Simulation summary

Cr2Pd6Ni(0 1 0) slab (space group Fmmm, No. 69), 11.1 Å thin film
functional: HSE06 hybrid DFT
remark: not the ground state
density of electronic states g(E) within roughly 0.2 eV on either side of the Fermi level: 0.367 states/eV per atom
degree of spin polarisation around E_F: 27.30 %
maximum atom-resolved spin moment: 3.170 Bohr magnetons

D03 Fe3Ga, ruthenium substitutional on iron (RuFe) (next to 8 Fe), 1 out of 24
functional: DFT (PBEsol)
density of electronic states g(E) within roughly 0.4 eV on either side of the Fermi level: 1.016 states/eV per atom
degree of spin polarisation around E_F: -23.56 %
net magnetic moment of the simulation cell (spin only): 46.33 Bohr magnetons
maximum atom-resolved spin moment: 2.465 Bohr magnetons

RuIrCo2Zn12 (space group Fmm2, No. 42)
functional: r2SCAN meta-GGA
cell volume per atom: 13.0 A^3/atom

NbRuP(0 0 1) slab (space group Pnma, No. 62), 14.3 Å thin film
functional: DFT-LDA
density of electronic states g(E) within roughly 0.2 eV on either side of the Fermi level: 0.622 states/eV per atom

Na3Sr2CaSb2Bi (space group Amm2), (010) surface, 13.9 Å film
functional: AM05
ionization potential: 1.94 eV

Cd3STe2(0 1 0) slab (space group Imm2, No. 44), 13.3 Å thin film
functional: r2SCAN meta-GGA
ionization potential: 5.61 eV

MgIr4(1 1 0) slab (space group I4/m, No. 87), 17.2 Å thin film
functional: r2SCAN meta-GGA
surface formation energy: 3.18 J/m²

InTe (space group Fm-3m, No. 225), bismuth substitutional on indium (BiIn), 1 out of 16
functional: HSE06 hybrid DFT
remark: doubtful
substitution energy E_sub: 0.57 eV

cubic quadruple perovskite LaMn7O12, neutral oxygen vacancy (VO), 40-atom supercell, elemental reference states
functional: r²SCAN+rVV10
remark: doubtful: it includes the strain energy of another functional's geometry
defect formation enthalpy ΔH_f: 4.44 eV

Co2NiCuAl4 (space group P4mm, No. 99)
functional: r2SCAN meta-GGA
unit-cell edge length a: 2.865 Å
c lattice constant: 11.52 Å

W2Al5(1 0 0) slab (space group P4/mbm, No. 127), 4.6 Å thin film
functional: PET-OMat-S (machine-learned potential)
surface formation energy: 1.89 J/m²

1T-TiTe2 (space group P-3m1), Ta substituting for Ti, 1 in 9
functional: rev-vdW-DF2
density of electronic states g(E) within roughly 0.4 eV on either side of the Fermi level: 0.554 states/eV per atom

B3AlNAs3 (space group Amm2, No. 38)
functional: GFN1-xTB (tight binding)
cell volume per atom: 12.7 A^3/atom

Co5NiAl6 (space group Immm, No. 71)
functional: r2SCAN meta-GGA
magnetization M: 0.17 μ_B/atom

Hf4C3N, (110) film, about 11 Å thick ({100} on the underlying cubic axes), with Si for the outermost C
functional: r2SCAN meta-GGA
computed E_g: 0.00 eV

LuMoO4Cl (space group P-1, No. 2)
functional: r²SCAN+SOC
cell volume per atom: 16.7 A^3/atom

Sb2Se3 (space group P21/m, No. 11)
functional: PET-OMat-S (machine-learned potential)
ΔH_f: -0.25 eV/atom
lab value: Sb2Se3 (Pnma): formation enthalpy = -128.7 kJ/mol (298.15 K)

Cd3Zn2Te5 (space group Cm, No. 8)
functional: DFT (PBEsol)
incompressibility: 44 GPa

CuMnO2F2 (space group Cmmm, No. 65)
functional: BEEF-vdW
magnetization M: 0.56 μ_B/atom

Bi2Se3 (space group R-3c, No. 167), tin substitutional on bismuth (SnBi), 1 out of 12
functional: DFT (PBEsol)
remark: doubtful: the moment doesn't fit the electron count, so bands are partly filled on this k-mesh
net magnetic moment of the simulation cell (spin only): 0.555 Bohr magnetons
maximum atom-resolved spin moment: 0.091 Bohr magnetons

VSn, (10-11) slab, around 8 Å in thickness
functional: HSE06 hybrid DFT
density of electronic states g(E) within roughly 0.2 eV on either side of the Fermi level: 0.429 states/eV per atom

GaAl4PSb4(1 0 0) slab (space group Imm2, No. 44), 4.3 Å thin film
functional: r2SCAN meta-GGA
computed E_g^dir: 1.881 eV

A15 Nb3Ir, lutetium substitutional on niobium (LuNb), 1 out of 24
functional: r2SCAN meta-GGA
density of electronic states g(E) within roughly 0.4 eV on either side of the Fermi level: 0.646 states/eV per atom

PdAuBi6 (space group R-3, No. 148), neutral bismuth antisite on the gold site (BiAu), supercell size: 32 atoms
functional: HSE03
density of electronic states g(E) within roughly 0.4 eV on either side of the Fermi level: 0.481 states/eV per atom

Cs3ReO5 (space group Cmcm, No. 63)
functional: MN15
computed largest E_g near the Fermi energy: 5.799 eV
computed energy of the lowest unoccupied state relative to the highest occupied state: 5.799 eV

Ba3Se2Po (space group P-3m1, No. 164)
functional: DFT (PBEsol)
Debye temperature derived from elastic moduli: 185.7 K

FeIr2Zn (space group P4/mmm, No. 123), indium substitutional on zinc (InZn), 1 out of 8
functional: MS-B86bl
remark: doubtful: it includes the strain energy of another functional's geometry
substitution energy E_sub: 0.42 eV

SrCa2Zn3 (space group P4/mmm), (110) surface, 7.8 Å film
functional: vdW-DF3-opt2
work function: 3.24 eV

Sr4HfTi3O11 (space group Pm)
functional: HSE06 hybrid DFT
remark: doubtful: it includes the strain energy of another functional's geometry
mixing enthalpy with respect to Pmm2 Sr4Ti4O11 and Pmm2 Sr4Hf4O11: -3.433 meV per atom

Fe7Ni2, (0001) slab, film thickness ~7 Å, {111}-oriented with respect to the parent cubic axes
functional: DFT-LDA
magnetization M: 2.05 μ_B/atom

SnSi3C2Ge2(1 1 0) slab (space group Fmm2, No. 42), 4.9 Å thin film
functional: HSE06 hybrid DFT
computed E_g: 1.11 eV

Au2Cu3InSn6 (space group P-3m1, No. 164)
functional: DFT (PBEsol)
density of electronic states g(E) within roughly 0.4 eV on either side of the Fermi level: 0.401 states/eV per atom